First-principles data

At the one-shot HSE06 on r²SCAN+rVV10 orbitals and geometries level, a vacuum-separated HfO2 (-101) slab containing 8 cation layers and constructed from the monoclinic structure (space group P21/c) (35 Å² surface cell, 5 H2O added to each of the top and bottom faces) (remark: not checked against measurements; some molecules are loosely bound and turn easily; sensitive to the arrangement of H; the k-mesh can miss a band edge) shows an electron affinity (EA) from the bulk conduction band minimum, higher-vacuum-level face of 1.05 eV and an E_vac − E_CBM(bulk) at the face with the lower vacuum level of 0.95 eV. At the PBE0-D3(BJ)//ωB97X-D3(BJ) level, the gas-phase dissociation ZrCl3(OCH2CF3) → ZrCl3 + OCH2CF3 (remark: not checked against measurements) shows a bond cleavage energy at 0 K of 4.83 eV. At the detailed balance with unit sticking on r²SCAN+rVV10//rev-vdW-DF2 level, SiI2 adsorbed on the silicon-terminated (021) face of the C49 polymorph of TiSi2 (a axis shortest, b axis longest) (remark: the same calculation in rev-vdW-DF2 missed its lab check on binding energies; an adsorbate has partly split; some starts fell apart, so it may be short-lived) shows a lg(k_des/s⁻¹) at T = 200 °C of -9.4, a lg(k_des/s⁻¹) at T = 300 °C of -4.8 and a lg(k_des/s⁻¹) at T = 400 °C of -1.6. At the r²SCAN level, an O atom (bonded to 3 In; 3.99 Å from the defect) at interstitial H (charge -1; as a hydroxyl; nearest metals Ga at 2.4 Å, Zn at 2.5 Å, In at 2.6 Å, Zn at 2.7 Å and Ga at 3.1 Å) in amorphous phase of In-Ga-Zn-O with 2:1:1 cation stoichiometry (remark: such values missed their lab check; a learned potential made the glass; metals trap two of the electrons, and in HSE06 such forms are almost never as stable as charge +1; includes a lasting rearrangement of the glass; the sign means little, as η is near 1) shows an electric quadrupole coupling constant C_Q of the O-17 nucleus of 5.12 MHz and an EFG asymmetry parameter η of 0.93. At the r²SCAN+rVV10 level, B4-type AlN with 8.33% of its cation sites occupied by La, columnar dopant ordering along the c axis (relaxed lattice, Al44La4N48 simulation cell) shows a Bader charge of Al (average) of 2.49 e, a Bader charge of La (average) of 1.84 e and a Bader charge of N (average) of -2.44 e. At the r²SCAN+rVV10 level, tetraisopropoxohafnium adsorbed on bare TiN(100) (1.78 nm² cell) shows a shift in the slab cell's dipole moment caused by adsorption (positive end towards vacuum counted as positive) of 0.66 e Å, a Φ(with adsorbate) − Φ(without adsorbate) of -0.69 eV, a ΔZPE for adsorption of 0.03 eV and a harmonic-limit adsorption entropy at 250 °C, 1 bar of -301 J/(mol K). According to LC-ωPBE-D3(BJ)/SMD//B3LYP-D4, the aqueous GeCl(OH)2-OGeH3 + F⁻ reaction (Ge–O cleavage, GeO2 cluster model) (associative pathway, 3 additional explicit waters, etchant concentration 1 mol/L) (remark: this method missed its lab check) has a relative Gibbs energy of intermediate 3 (adduct, 25 °C, separated reactants = 0) of 30.9 kJ mol⁻¹, a free energy of the Ge–O bond-breaking transition state TS4 relative to the isolated reactants at 25 °C of 42.5 kJ mol⁻¹ and a free energy of the product complex with respect to the isolated reactants at 25 °C of 4.4 kJ mol⁻¹. According to rev-vdW-DF2, Al-doped ferromagnetic Ni(111) (one Ni site substituted, 4.0 Å below the surface) (remark: this method missed its lab check on pure metals) has a substitution energy ΔE_sub (Al source: solid Al, Ni sink: bulk ferromagnetic Ni) of -1.53 eV. According to optB88-vdW//rev-vdW-DF2, the surface reaction cyclo[CH(SiH3)CHCHCHCH]* → (C5H5)* + SiH3* over the Si-terminated (10-12) plane of TaSi2 (remark: not checked against measurements; an adsorbed state has a lower form, perhaps behind a barrier) has a reaction energy with each species adsorbed separately of -0.49 eV. According to r²SCAN+rVV10, the reaction Mo(CO)6 → Mo(CO)5* + CO at a full inhibitor layer of 1,2,4-triazole (bound by triazole + OH* → C2H2N3* + H2O; 2.7 per nm²) on a-Al2O3 slab with 7.2 surface OH per nm² (simulation cell cross-section 1.11 nm²) (remark: one patch of a glass that a learned potential made; the slab has a lower form) has a q_Bader of the reacting O atom at the transition state of -1.40 e, a q_Bader of the reacting Mo atom at the transition state of 1.45 e and a q_Bader of the reacting C atom at the transition state of 1.09 e. According to HSE06, Au_Si in zircon (ZrSiO4) (remark: spin-orbit coupling matters here, and is left out; less sure for a partly filled d or f shell; the host's gap may be too narrow) has a (0/+) level relative to the valence band maximum of 1.11 eV, a (0/+) level's depth below the conduction band minimum of 5.34 eV, a (-/0) level relative to the valence band maximum of 1.93 eV, a (-/0) level's depth below the conduction band minimum of 4.52 eV, a (2-/-) level relative to the valence band maximum of 3.43 eV and a (2-/-) level's depth below the conduction band minimum of 3.02 eV. At the ωB97M-V//ωB97X-D3(BJ) level, the ionizing electron–AlCl2(SH) collision producing AlCl2 + SH⁺ + 2e in the gas phase (remark: not checked against measurements) shows a thermochemical threshold at 0 K of 14.43 eV. At the r²SCAN+rVV10 on rescaled PBEsol geometries level, the step along [001] on the (110) surface of RuAl (Pm-3m) (unreconstructed, one layer high) (remark: this method missed its lab check) shows a step formation energy β per unit length extrapolated to infinite terrace width from 6.3–14.7 Å wide terraces of -108.1 meV/Å. According to HSE06 ΔSCF on r²SCAN+rVV10 geometries, a C atom (in CH3Al; bonded to 3 H and Al) of the adsorbed product of the step O-H* + O-AlMe2* → (O)2AlMe* + CH4 (earlier: AlMe3 monomer binds at O-H and loses Me as CH4) on amorphous InGaZnO4 surface with OH at an areal density of 6.9 nm⁻² (adsorbed at a surface density of 0.86 × 10¹⁴ per cm²) (remark: not checked against measurements; one small patch, and a learned potential made the glass; the surface is metastable, as it has a lower form; the product may have lower forms) has a C 1s binding energy shift relative to C bonded to 3 H and Al in gas-phase trimethylaluminum of -1.56 eV. According to r²SCAN-D4//PBE0-D3(BJ), the gas-phase reaction Bi(OtBu)3 + HF → BiF(OtBu)2 + tBuOH (remark: not checked against measurements; the saddle lies below the separated products; the reactants first form a complex; the barrier from the reactants' complex may be much higher) has an enthalpy of activation at 298 K (one step, relative to separated reactants) of -53.2 kJ mol⁻¹. At the HSE06 ΔSCF on r²SCAN+rVV10 geometries level, an O atom (in OH; bonded to H, and to Si of the surface; one of 2 alike) of reacted H2O2 (split into 2 × OH (on Si)) on H–Si(111) (one Si–H bond per top-layer atom) (adsorbed at a surface density of 0.87 × 10¹⁴ per cm²) (remark: other products may be lower) shows an O 1s BE (vs. E_vac of the adsorbate-free surface, one-point calibration to experiment) of 536.57 eV.